| Crystal | Space group | Functional | Hole effective mass (harmonic mean over directions) [m_0] |
|---|---|---|---|
| Cd2SiGeP4 | I-4 | LDA | 0.237 |